PBEsol+DMFT gives CrHfCN in I-4m2 (superlattice with 1/1 periodicity) a largest long-lived d-shell local moment in the paramagnetic state of 2.558 Bohr magnetons and an instantaneous d-shell moment (maximum over sites) of 2.902 Bohr magnetons. PBEsol+DMFT gives RuPtCoNi2Al3 in R3m (superlattice with 1/1 periodicity) a largest long-lived d-shell local moment in the paramagnetic state of 1.330 Bohr magnetons, an instantaneous d-shell moment (maximum over sites) of 1.768 Bohr magnetons and a m*/m_band of 3.178. PBEsol+DMFT predicts that Nb2Fe in I4/mmm has a largest long-lived d-shell local moment in the paramagnetic state of 0.687 Bohr magnetons, an instantaneous d-shell moment (maximum over sites) of 1.878 Bohr magnetons and a m*/m_band of 1.703. PBEsol+DMFT gives Mn2Mo2Fe in P4/m (superlattice with 1/1 periodicity) a largest long-lived d-shell local moment in the paramagnetic state of 2.094 Bohr magnetons and an instantaneous d-shell moment (maximum over sites) of 2.495 Bohr magnetons.